Within HSE, RhH2Cl6 (C2/c, #15) is found to have a largest sphere-integrated Rh moment magnitude of 0.52 μ_B and a largest sphere-integrated Cl moment magnitude of 0.13 μ_B.